gaseous Hg2I4 in the saturated vapor over solid HgI2, layered P42/nmc phase, primitive cell with Z = 2 by PBE0-D4//rev-vdW-DF2 (remark: the same calculation in rev-vdW-DF2 missed its lab check on differences between like compounds; melting and decomposition are ignored; the volume may be wrong, to judge by measurements) → mole fraction (at the temperature where the vapor pressure is 1 Torr) 3.3e-05
gaseous Al2(NHtBu)2(NMe2)4 in the saturated vapor over solid Al2(NHtBu)2(NMe2)4, molecular crystal, space group P21/c, 2 formula units per primitive cell by r2SCAN-D4//rev-vdW-DF2 (remark: the same calculation in rev-vdW-DF2 missed its lab check on differences between like compounds; melting and decomposition are ignored; this method overstates metal-organics' vapor pressures, on average over tenfold) → mole fraction (at the temperature where the vapor pressure is 1 Torr) 1